Simulation summary

| crystal | space group | system | method | Seebeck coefficient S at T = 300 K and doping concentration 1e+18 cm⁻³ [μV K⁻¹] | Seebeck coefficient S at T = 300 K and doping concentration 1e+19 cm⁻³ [μV K⁻¹] | Seebeck coefficient S at T = 300 K and doping concentration 1e+20 cm⁻³ [μV K⁻¹] | Seebeck coefficient S at T = 300 K and doping concentration 1e+21 cm⁻³ [μV K⁻¹] |
|---|---|---|---|---|---|---|---|
| La2TeO6 | P2_12_12_1, #19 | mobile electrons | HSE06 with spin–orbit coupling | -435 | -242 | -85 | -11 |